| Formula | Theory | Remark | Allen-Feldman thermal conductivity at 300 K [W/(m K)] | Thermal diffusivity at 300 K [mm²/s] |
|---|---|---|---|---|
| amorphous SiN$_{0.316}$ (2.488 g/cc) | r2SCAN+rVV10 | a learned potential made the glass; this method failed its lab check; its conductivities tend to be low | 0.820 | 0.457 |
| amorphous Te-S-P (35 at.% S and 15 at.% P, balance Te) | r2SCAN+rVV10 | a learned potential made the glass; this method failed its lab check; its conductivities tend to be low | 0.133 | 0.110 |
| amorphous Si$_{32.1}$Al$_{8.5}$O$_{23.7}$N$_{35.6}$ | r2SCAN+rVV10 | a learned potential made the glass; this method failed its lab check; its conductivities tend to be low | 1.27 | 0.609 |
| amorphous Zr82La18 oxynitride with 42% N | r2SCAN+rVV10 | a learned potential made the glass; this method failed its lab check; its conductivities tend to be low | 0.902 | 0.390 |
| amorphous Si$_{0.441}$N$_{0.559}$:H (32 at.% H, 2.522 g/cc) | r2SCAN+rVV10 | a learned potential made the glass; this method failed its lab check; its conductivities tend to be low | 1.00 | 0.480 |
| amorphous Si:H (34 at.% H, 2.067 g/cc) | r2SCAN+rVV10 | a learned potential made the glass; this method failed its lab check; its conductivities tend to be low | 0.527 | 0.299 |
| amorphous Si$_{27.2}$Al$_{11.7}$O$_{39.8}$N$_{21.4}$ | r2SCAN+rVV10 | a learned potential made the glass; this method failed its lab check; its conductivities tend to be low | 1.14 | 0.554 |
| amorphous Zn69W19Ge12 oxide | r2SCAN+rVV10 | a learned potential made the glass; this method failed its lab check; its conductivities tend to be low | 0.617 | 0.250 |
| amorphous Si$_{29.3}$Ca$_{13.8}$O$_{26.2}$N$_{30.8}$ | r2SCAN+rVV10 | a learned potential made the glass; this method failed its lab check; its conductivities tend to be low | 0.978 | 0.478 |
| amorphous Si-N-O-C (18 at.% N, 9 at.% O and 8 at.% C, balance Si, 2.671 g/cc) | r2SCAN+rVV10 | a learned potential made the glass; this method failed its lab check; its conductivities tend to be low | 0.854 | 0.441 |
| amorphous Ge-Se-In (31 at.% Se and 20 at.% In, balance Ge) | r2SCAN+rVV10 | a learned potential made the glass; this method failed its lab check; its conductivities tend to be low | 0.244 | 0.158 |
| amorphous La$_2$O$_3$-SrO-ZrO$_2$-HfO$_2$ (molar ratio 25:43.7:21.2:10) | r2SCAN+rVV10 | a learned potential made the glass; this method failed its lab check; its conductivities tend to be low | 0.711 | 0.339 |